Relaxed structures from a DFT study of Si on C's site at the Si core of the Frank partial of vacancy type in SiC (P63mc)

They can include metastable forms and reference structures, such as a clean host or a free molecule. Learned potentials proposed many of the starting structures, and made any amorphous part.

The defect in the dipole's cell (C359Si361), relaxed in r2SCAN:
720
Lattice="15.9459 -19.0004 0.0069 16.0182 19.0004 0.1043 0 0 12.3107" pbc="T T T"
C 15.933 -9.075 0.031
Si 19.466 -8.44 0.046
C 19.47 -6.551 0.067
C 14.192 -6.488 0.05
Si 15.977 -5.93 0.068
Si 21.224 -5.872 0.067
C 16.024 -4.059 0.106
C 21.194 -4.002 0.064
C 10.708 -3.707 0.068
Si 17.786 -3.438 0.11
Si 12.546 -3.336 0.104
Si 21.343 -0.884 0.144
C 8.99 2.86 0.12
Si 21.246 3.998 0.146
C 10.69 5.599 0.117
Si 7.117 5.738 0.067
C 16.01 5.932 0.124
C 21.275 5.858 0.106
Si 12.462 6.368 0.12
Si 17.77 6.575 0.115
C 7.125 7.644 0.064
C 12.475 8.244 0.097
C 17.768 8.467 0.091
Si 10.668 8.665 0.088
Si 15.992 9.08 0.091
C 10.676 10.542 0.067
C 17.872 -1.564 0.15
C 12.691 -1.511 0.188
Si 10.981 -0.871 0.236
Si 16.131 -0.934 0.162
C 16.124 0.931 0.193
Si 14.389 1.549 0.208
Si 19.53 1.563 0.222
C 14.294 3.408 0.163
C 19.488 3.432 0.157
Si 10.735 3.741 0.155
Si 16.031 4.058 0.153
C 11.044 0.916 0.295
C 21.264 0.938 0.303
Si 9.224 1.021 0.399
Si 6.356 0.23 1.223
C 4.495 -0.357 1.344
C 25.242 0.474 1.344
C 7.999 -3.316 1.406
C 2.633 -2.9 1.443
Si 4.46 -2.305 1.417
Si 0.794 0.326 1.423
C 16.785 -16.751 1.468
C 18.617 -14.202 1.519
C 13.232 -14.036 1.5
Si 15.031 -13.488 1.512
Si 20.405 -13.524 1.548
C 15.04 -11.57 1.542
C 9.73 -11.095 1.518
Si 13.285 -10.821 1.536
C 7.945 -8.383 1.501
Si 11.512 -8.145 1.538
C 6.165 -5.672 1.476
Si 7.97 -5.222 1.462
Si 24.219 -1.114 1.537
C 30.901 -0.301 1.536
Si 27.183 0.529 1.477
C 6.35 2.282 1.479
Si 2.665 2.877 1.468
C 20.398 -11.596 1.574
Si 18.606 -11 1.562
C 18.595 -9.1 1.581
C 13.264 -8.929 1.555
C 23.922 -8.754 1.601
Si 16.826 -8.458 1.577
Si 22.088 -8.357 1.596
C 16.84 -6.568 1.604
C 22.061 -6.503 1.611
C 11.517 -6.264 1.556
Si 23.852 -5.999 1.601
Si 18.606 -5.938 1.614
Si 13.336 -5.831 1.592
C 18.641 -4.063 1.643
C 13.394 -3.983 1.639
Si 23.925 -3.896 1.597
Si 20.392 -3.397 1.643
Si 9.816 -3.011 1.61
C 29.128 -2.921 1.566
Si 25.783 -2.801 1.593
C 27.365 2.522 1.561
Si 29.187 3.028 1.574
Si 8.039 3.302 1.632
Si 23.878 3.806 1.576
C 8.029 5.211 1.619
C 23.932 5.652 1.588
Si 25.754 6.008 1.601
Si 9.778 6.088 1.647
Si 20.414 6.514 1.643
C 9.798 7.971 1.629
Si 7.982 8.361 1.606
C 15.125 8.424 1.635
C 20.417 8.396 1.621
Si 23.994 8.728 1.608
Si 13.331 8.94 1.632
Si 18.655 9.081 1.625
C 13.319 10.843 1.608
C 18.642 10.979 1.606
Si 11.509 11.295 1.602
Si 22.202 11.419 1.602
Si 16.859 11.636 1.604
C 11.491 13.222 1.589
C 16.844 13.558 1.582
Si 13.221 14.096 1.581
Si 18.641 14.176 1.575
Si 14.987 16.759 1.554
Si 15.178 -3.418 1.65
C 15.277 -1.554 1.698
C 20.496 -1.534 1.683
Si 13.55 -0.916 1.724
Si 18.73 -0.933 1.694
Si 16.954 1.564 1.732
C 11.681 3.318 1.706
C 16.894 3.441 1.696
C 22.091 3.37 1.689
Si 13.411 3.986 1.697
Si 18.637 4.064 1.691
C 13.374 5.836 1.664
C 18.639 5.938 1.658
Si 15.126 6.537 1.659
C 9.951 -1.18 1.804
C 13.569 0.926 1.757
C 18.69 0.932 1.75
Si 11.829 1.504 1.809
Si 22.157 1.527 1.883
C 8.765 -0.07 2.046
C 7.283 -0.559 2.611
Si 24.472 1.278 2.836
Si 7.181 -2.509 2.9
Si 3.569 0.305 2.916
C 14.044 -16.688 3.004
Si 15.876 -16.096 3.013
C 15.914 -14.171 3.046
Si 12.381 -13.295 3.043
Si 8.846 -7.846 3.04
C 8.832 -5.947 3.018
Si 5.314 -4.945 3.007
C 5.348 -3.002 2.967
C 1.723 -0.323 2.953
C 28.073 -0.263 3.045
C 3.588 2.236 2.999
Si 5.405 2.905 3.026
Si 17.712 -13.557 3.062
C 17.715 -11.639 3.093
C 12.382 -11.382 3.07
Si 15.941 -10.97 3.087
Si 21.259 -10.902 3.127
Si 10.636 -10.566 3.06
C 15.933 -9.074 3.109
C 21.242 -9.019 3.139
C 10.599 -8.675 3.07
Si 14.175 -8.366 3.101
Si 19.466 -8.441 3.129
C 14.192 -6.488 3.128
Si 15.977 -5.93 3.146
Si 10.659 -5.57 3.095
Si 26.523 -5.256 3.136
C 10.708 -3.707 3.145
Si 28.217 -2.316 3.134
C 23.145 -1.35 3.145
Si 29.97 0.362 3.072
C 24.696 3.098 3.095
Si 26.543 3.327 3.111
C 5.382 4.866 3.08
C 26.601 5.25 3.135
Si 7.117 5.738 3.144
Si 23.074 6.335 3.139
C 7.125 7.644 3.143
C 23.076 8.209 3.145
C 10.677 10.542 3.142
C 21.304 10.85 3.143
C 15.975 10.983 3.147
Si 14.175 11.554 3.143
Si 19.539 11.589 3.141
C 14.15 13.497 3.122
C 19.53 13.509 3.119
Si 15.933 14.191 3.118
C 15.915 16.12 3.097
Si 17.735 16.752 3.084
Si 24.814 -8.086 3.172
C 19.47 -6.551 3.155
C 24.818 -6.23 3.18
Si 21.223 -5.872 3.161
C 16.024 -4.059 3.183
C 21.189 -4.001 3.207
Si 17.786 -3.438 3.19
Si 12.546 -3.336 3.181
C 26.586 -3.308 3.187
C 17.873 -1.563 3.228
Si 16.131 -0.934 3.239
Si 21.343 -0.882 3.235
C 8.99 2.86 3.198
C 14.294 3.409 3.242
C 19.487 3.432 3.234
Si 10.735 3.741 3.233
Si 21.246 3.996 3.225
Si 16.031 4.058 3.232
C 10.691 5.599 3.195
C 16.01 5.931 3.202
C 21.275 5.857 3.184
Si 12.462 6.368 3.198
Si 17.77 6.575 3.194
C 12.475 8.244 3.175
C 17.768 8.467 3.169
Si 10.668 8.665 3.164
Si 21.321 8.96 3.156
Si 15.992 9.08 3.169
Si 22.88 -3.235 3.336
C 12.692 -1.511 3.265
Si 10.981 -0.871 3.314
C 16.124 0.931 3.272
Si 14.389 1.549 3.287
Si 19.526 1.564 3.299
C 11.044 0.916 3.373
C 21.257 0.94 3.38
Si 9.224 1.021 3.477
Si 6.357 0.23 4.301
C 4.495 -0.357 4.421
C 25.274 0.472 4.429
C 16.785 -16.752 4.546
Si 7.97 -5.222 4.539
C 7.999 -3.316 4.483
C 2.634 -2.9 4.521
Si 4.461 -2.305 4.495
Si 0.795 0.326 4.502
Si 2.665 2.877 4.546
C 18.617 -14.203 4.597
C 13.233 -14.035 4.577
Si 15.031 -13.487 4.59
Si 20.405 -13.525 4.627
C 15.04 -11.569 4.62
C 9.73 -11.095 4.595
Si 18.605 -11 4.641
Si 13.284 -10.821 4.613
C 13.263 -8.929 4.632
C 7.945 -8.383 4.578
Si 11.512 -8.145 4.616
C 11.517 -6.264 4.634
C 6.165 -5.672 4.553
Si 24.231 -1.077 4.633
C 30.902 -0.303 4.615
Si 27.197 0.538 4.56
C 6.35 2.282 4.557
C 27.369 2.527 4.64
Si 14.997 16.758 4.641
C 20.397 -11.598 4.655
C 18.593 -9.1 4.661
C 23.919 -8.771 4.69
Si 16.824 -8.459 4.656
Si 22.116 -8.316 4.675
C 16.835 -6.57 4.684
C 22.115 -6.443 4.69
Si 18.598 -5.939 4.696
Si 13.336 -5.831 4.669
Si 23.864 -5.717 4.686
C 18.615 -4.065 4.734
C 13.393 -3.983 4.716
C 23.855 -3.892 4.745
Si 15.176 -3.418 4.728
Si 20.352 -3.403 4.742
Si 9.816 -3.011 4.687
Si 25.507 -2.959 4.681
C 29.153 -2.929 4.664
Si 29.19 3.03 4.652
Si 8.039 3.303 4.71
Si 23.877 3.806 4.654
C 8.029 5.212 4.697
C 23.932 5.652 4.666
C 13.373 5.838 4.742
C 18.64 5.937 4.737
Si 25.753 6.007 4.678
Si 9.778 6.09 4.725
Si 15.126 6.537 4.737
Si 20.414 6.513 4.721
C 9.798 7.973 4.706
Si 7.979 8.356 4.689
C 15.125 8.423 4.713
C 20.417 8.395 4.699
Si 23.994 8.728 4.685
Si 13.331 8.939 4.709
Si 18.655 9.08 4.703
C 13.321 10.84 4.686
C 18.642 10.979 4.684
Si 11.513 11.296 4.68
Si 22.202 11.419 4.679
Si 16.859 11.635 4.681
C 11.5 13.214 4.667
C 16.844 13.557 4.66
Si 13.226 14.09 4.662
Si 18.642 14.176 4.653
C 15.276 -1.553 4.776
C 20.483 -1.539 4.765
Si 13.549 -0.916 4.802
Si 18.724 -0.931 4.774
C 13.568 0.926 4.835
C 18.691 0.933 4.83
Si 16.955 1.565 4.811
C 11.68 3.318 4.784
C 16.894 3.441 4.774
C 22.092 3.366 4.768
Si 13.411 3.987 4.776
Si 18.639 4.062 4.769
C 9.95 -1.18 4.882
Si 11.829 1.504 4.887
Si 22.166 1.52 4.953
C 8.765 -0.07 5.124
C 7.283 -0.559 5.689
Si 24.486 1.283 5.91
C 5.349 -3.002 6.044
Si 7.182 -2.509 5.977
C 1.724 -0.323 6.031
Si 3.569 0.305 5.994
C 14.043 -16.689 6.081
Si 15.875 -16.097 6.09
C 15.913 -14.172 6.124
Si 17.712 -13.557 6.14
Si 12.382 -13.295 6.121
C 12.382 -11.382 6.148
Si 10.636 -10.566 6.137
C 10.599 -8.675 6.148
Si 8.846 -7.846 6.117
C 8.831 -5.947 6.096
Si 5.314 -4.945 6.084
C 28.069 -0.266 6.119
C 3.588 2.236 6.076
Si 5.405 2.904 6.104
C 17.714 -11.639 6.171
Si 15.94 -10.97 6.165
Si 21.262 -10.891 6.201
C 15.931 -9.075 6.187
C 21.248 -9.002 6.209
Si 14.174 -8.366 6.179
Si 19.469 -8.437 6.205
Si 24.798 -8.048 6.222
C 14.19 -6.488 6.206
C 19.476 -6.548 6.228
C 24.801 -6.178 6.22
Si 15.974 -5.93 6.225
Si 21.231 -5.867 6.232
Si 10.659 -5.57 6.172
Si 26.524 -5.269 6.212
C 10.707 -3.707 6.222
Si 22.99 -3.316 6.247
C 26.504 -3.334 6.21
Si 28.174 -2.332 6.182
C 23.153 -1.418 6.196
Si 29.967 0.358 6.15
C 24.698 3.1 6.172
Si 26.545 3.33 6.188
C 5.382 4.865 6.158
C 26.601 5.251 6.213
Si 7.116 5.738 6.223
Si 23.074 6.335 6.216
C 7.123 7.643 6.223
C 23.076 8.209 6.223
C 17.769 8.466 6.247
Si 10.66 8.676 6.242
Si 21.321 8.96 6.233
Si 15.992 9.079 6.247
C 10.664 10.558 6.221
C 21.304 10.85 6.221
C 15.976 10.982 6.225
Si 14.177 11.552 6.221
Si 19.539 11.589 6.219
C 14.154 13.493 6.202
C 19.531 13.509 6.196
Si 15.935 14.189 6.197
C 15.921 16.119 6.178
Si 17.739 16.752 6.164
C 16.015 -4.059 6.265
C 21.244 -3.998 6.255
Si 17.774 -3.436 6.273
Si 12.544 -3.336 6.259
C 17.867 -1.563 6.308
C 12.691 -1.511 6.342
Si 16.128 -0.933 6.318
Si 21.356 -0.908 6.309
C 8.99 2.861 6.275
C 14.294 3.409 6.319
C 19.492 3.426 6.311
Si 10.734 3.742 6.31
Si 21.248 3.995 6.302
Si 16.031 4.058 6.31
C 10.69 5.6 6.273
C 16.011 5.931 6.28
C 21.275 5.856 6.262
Si 12.458 6.372 6.275
Si 17.77 6.574 6.272
C 12.469 8.25 6.253
Si 10.98 -0.871 6.391
C 16.124 0.931 6.35
Si 14.388 1.55 6.365
Si 19.539 1.556 6.377
C 11.044 0.917 6.45
C 21.277 0.921 6.457
Si 9.224 1.021 6.554
Si 6.357 0.23 7.378
C 4.496 -0.357 7.499
C 25.263 0.464 7.501
C 16.784 -16.752 7.623
C 6.165 -5.672 7.631
Si 7.97 -5.222 7.617
C 7.999 -3.316 7.561
C 2.638 -2.9 7.598
Si 4.463 -2.305 7.572
Si 0.793 0.325 7.579
Si 27.191 0.534 7.634
C 6.35 2.282 7.634
Si 2.665 2.877 7.623
C 18.617 -14.202 7.675
C 13.232 -14.036 7.655
Si 15.031 -13.488 7.667
Si 20.405 -13.523 7.703
C 15.04 -11.57 7.697
C 20.398 -11.593 7.729
C 9.73 -11.095 7.673
Si 18.605 -10.999 7.717
Si 13.284 -10.821 7.691
C 18.594 -9.098 7.736
C 13.262 -8.93 7.71
Si 16.826 -8.458 7.732
C 7.945 -8.383 7.656
Si 11.511 -8.145 7.693
C 11.515 -6.264 7.712
Si 13.334 -5.832 7.747
Si 25.503 -2.975 7.747
C 29.122 -2.933 7.721
Si 24.231 -1.099 7.694
C 30.899 -0.305 7.692
C 27.366 2.524 7.717
Si 29.189 3.028 7.729
Si 23.876 3.807 7.732
C 23.932 5.653 7.743
C 11.499 13.213 7.744
C 16.847 13.556 7.738
Si 13.222 14.087 7.736
Si 18.643 14.175 7.731
Si 14.984 16.756 7.709
C 23.922 -8.755 7.756
Si 22.116 -8.31 7.751
C 16.838 -6.568 7.759
C 22.116 -6.44 7.766
Si 18.603 -5.937 7.77
Si 23.867 -5.716 7.756
C 18.634 -4.063 7.799
C 13.388 -3.983 7.794
C 23.851 -3.896 7.753
Si 15.169 -3.417 7.806
Si 20.384 -3.403 7.798
Si 9.816 -3.011 7.765
C 20.486 -1.541 7.839
Si 18.727 -0.934 7.849
Si 8.039 3.302 7.788
C 22.092 3.365 7.845
Si 18.641 4.059 7.846
C 8.03 5.211 7.774
C 13.372 5.84 7.819
C 18.641 5.935 7.813
Si 25.754 6.008 7.756
Si 9.777 6.092 7.803
Si 15.125 6.537 7.814
Si 20.414 6.513 7.798
C 9.796 7.976 7.784
Si 7.98 8.367 7.761
C 15.124 8.423 7.79
C 20.418 8.395 7.776
Si 23.994 8.728 7.763
Si 13.329 8.94 7.787
Si 18.656 9.08 7.781
C 13.32 10.84 7.763
C 18.643 10.978 7.761
Si 11.511 11.296 7.757
Si 22.202 11.419 7.757
Si 16.86 11.634 7.759
C 15.273 -1.553 7.854
Si 13.547 -0.915 7.88
C 13.567 0.926 7.913
C 18.696 0.931 7.907
Si 16.958 1.564 7.888
C 11.68 3.319 7.861
C 16.896 3.44 7.851
Si 13.41 3.989 7.853
C 9.95 -1.18 7.959
Si 11.828 1.505 7.964
Si 22.169 1.52 8.036
C 8.765 -0.07 8.202
C 7.283 -0.559 8.766
Si 24.483 1.285 8.983
C 5.349 -3.002 9.123
Si 7.182 -2.509 9.056
C 1.724 -0.324 9.107
Si 3.569 0.305 9.071
C 14.042 -16.689 9.159
Si 15.875 -16.097 9.168
C 15.913 -14.172 9.201
Si 17.712 -13.558 9.217
Si 12.382 -13.294 9.199
C 17.714 -11.639 9.248
C 12.383 -11.381 9.226
Si 15.94 -10.97 9.242
Si 10.636 -10.566 9.215
C 10.599 -8.675 9.226
Si 8.846 -7.846 9.195
C 8.831 -5.947 9.174
Si 5.314 -4.945 9.162
C 28.065 -0.266 9.194
Si 29.966 0.358 9.227
C 3.587 2.236 9.154
Si 5.405 2.904 9.181
C 24.698 3.101 9.248
C 5.382 4.865 9.234
C 15.921 16.118 9.246
Si 17.738 16.752 9.236
Si 21.262 -10.891 9.276
C 15.931 -9.075 9.263
C 21.248 -9.001 9.284
Si 14.174 -8.366 9.256
Si 19.469 -8.437 9.281
Si 24.798 -8.048 9.293
C 14.19 -6.488 9.283
C 19.476 -6.548 9.304
C 24.801 -6.177 9.29
Si 15.974 -5.93 9.3
Si 21.231 -5.867 9.306
Si 10.659 -5.57 9.25
Si 26.524 -5.269 9.29
C 16.016 -4.059 9.335
C 21.244 -3.998 9.324
C 10.706 -3.707 9.301
Si 17.774 -3.436 9.337
Si 12.544 -3.336 9.338
Si 22.99 -3.316 9.258
C 26.504 -3.334 9.279
Si 28.173 -2.332 9.251
C 23.154 -1.417 9.257
Si 26.544 3.33 9.266
C 26.601 5.252 9.29
C 10.69 5.6 9.349
Si 7.116 5.738 9.298
C 21.275 5.857 9.339
Si 23.074 6.336 9.294
Si 17.77 6.574 9.348
C 7.123 7.643 9.295
C 23.076 8.209 9.301
C 12.469 8.251 9.331
C 17.769 8.466 9.324
Si 10.66 8.676 9.321
Si 21.321 8.96 9.311
Si 15.992 9.079 9.324
C 10.663 10.558 9.299
C 21.304 10.85 9.298
C 15.976 10.982 9.302
Si 14.177 11.552 9.297
Si 19.539 11.589 9.296
C 14.153 13.493 9.276
C 19.531 13.509 9.275
Si 15.935 14.189 9.272
C 17.867 -1.563 9.382
C 12.691 -1.511 9.421
Si 16.128 -0.933 9.394
Si 21.356 -0.909 9.382
C 16.124 0.931 9.426
Si 14.389 1.55 9.441
C 8.99 2.861 9.353
C 14.294 3.409 9.396
C 19.492 3.426 9.39
Si 10.734 3.742 9.387
Si 21.248 3.997 9.379
Si 16.032 4.058 9.386
C 16.011 5.931 9.357
Si 12.458 6.372 9.353
Si 10.98 -0.871 9.469
C 11.043 0.916 9.528
C 21.278 0.921 9.537
Si 19.54 1.556 9.455
Si 9.224 1.021 9.632
Si 6.357 0.23 10.456
C 7.998 -3.316 10.639
Si 4.461 -2.305 10.65
C 4.495 -0.357 10.577
C 25.263 0.476 10.574
C 16.784 -16.752 10.701
C 13.233 -14.035 10.732
Si 15.031 -13.487 10.745
C 7.945 -8.383 10.734
C 6.165 -5.672 10.709
Si 7.97 -5.222 10.695
C 2.634 -2.9 10.676
Si 0.794 0.326 10.656
Si 27.191 0.539 10.709
C 6.35 2.282 10.712
Si 2.665 2.877 10.701
C 18.616 -14.203 10.752
Si 20.405 -13.525 10.779
C 15.04 -11.569 10.775
C 20.397 -11.598 10.803
C 9.73 -11.094 10.751
Si 18.605 -11 10.793
Si 13.285 -10.821 10.769
C 18.593 -9.1 10.812
C 13.263 -8.929 10.788
C 23.919 -8.771 10.822
Si 16.824 -8.459 10.809
Si 22.116 -8.316 10.827
Si 11.512 -8.145 10.771
C 16.835 -6.57 10.835
C 22.115 -6.443 10.842
C 11.517 -6.264 10.789
Si 18.598 -5.939 10.843
Si 13.336 -5.831 10.825
Si 23.864 -5.717 10.826
C 23.855 -3.891 10.761
Si 9.816 -3.011 10.843
Si 25.508 -2.961 10.814
C 29.151 -2.929 10.78
Si 24.233 -1.08 10.754
C 30.901 -0.303 10.768
C 27.368 2.527 10.794
Si 29.189 3.03 10.807
Si 23.877 3.808 10.809
C 23.932 5.654 10.82
Si 25.754 6.008 10.834
Si 7.979 8.356 10.834
Si 23.994 8.728 10.841
C 13.321 10.84 10.84
C 18.642 10.979 10.839
Si 11.512 11.296 10.835
Si 22.202 11.419 10.835
Si 16.859 11.635 10.837
C 11.499 13.215 10.823
C 16.844 13.557 10.815
Si 13.226 14.09 10.811
Si 18.641 14.175 10.809
Si 14.995 16.758 10.777
C 18.615 -4.066 10.863
C 13.393 -3.983 10.872
Si 15.176 -3.418 10.883
Si 20.352 -3.404 10.855
C 15.276 -1.554 10.931
C 20.483 -1.54 10.912
Si 18.724 -0.932 10.925
Si 8.039 3.303 10.865
C 11.68 3.318 10.938
C 16.895 3.441 10.929
C 22.09 3.369 10.922
Si 13.411 3.987 10.929
Si 18.639 4.061 10.923
C 8.029 5.212 10.851
C 13.373 5.838 10.895
C 18.64 5.936 10.891
Si 9.778 6.09 10.88
Si 15.126 6.537 10.891
Si 20.414 6.514 10.876
C 9.798 7.973 10.862
C 15.125 8.423 10.867
C 20.417 8.395 10.854
Si 13.331 8.939 10.864
Si 18.655 9.081 10.858
C 9.95 -1.18 11.037
Si 13.549 -0.916 10.958
C 13.568 0.926 10.99
C 18.693 0.933 10.983
Si 11.829 1.504 11.041
Si 16.956 1.565 10.964
Si 22.167 1.526 11.116
C 8.765 -0.07 11.279
C 7.283 -0.559 11.844
Si 7.181 -2.509 12.133
Si 3.569 0.305 12.149
Si 24.471 1.287 12.063
C 14.043 -16.688 12.236
Si 15.875 -16.096 12.245
Si 5.314 -4.945 12.24
Si 22.882 -3.231 12.17
C 5.348 -3.002 12.2
C 1.723 -0.323 12.185
C 3.587 2.236 12.231
C 15.913 -14.172 12.279
Si 17.712 -13.557 12.295
Si 12.382 -13.294 12.276
C 17.715 -11.639 12.326
C 12.383 -11.381 12.303
Si 15.941 -10.97 12.32
Si 21.259 -10.901 12.349
Si 10.637 -10.566 12.293
C 10.599 -8.675 12.304
Si 14.175 -8.366 12.334
Si 24.814 -8.086 12.342
Si 8.846 -7.846 12.273
C 24.818 -6.23 12.33
C 8.832 -5.947 12.251
Si 10.659 -5.57 12.328
C 26.584 -3.308 12.305
Si 28.215 -2.317 12.3
C 23.146 -1.349 12.304
C 28.07 -0.263 12.268
Si 29.969 0.362 12.304
Si 5.405 2.905 12.259
C 24.698 3.104 12.324
Si 26.544 3.33 12.344
C 5.382 4.866 12.312
C 15.914 16.12 12.327
Si 17.735 16.752 12.316
C 21.242 -9.019 12.353
Si 26.522 -5.256 12.367
C 26.602 5.252 12.368
Si 23.074 6.335 12.372
C 23.076 8.209 12.378
Si 21.321 8.96 12.389
C 21.304 10.85 12.376
C 15.975 10.983 12.38
Si 14.175 11.554 12.375
Si 19.539 11.589 12.374
C 14.15 13.497 12.356
C 19.53 13.509 12.352
Si 15.933 14.191 12.35
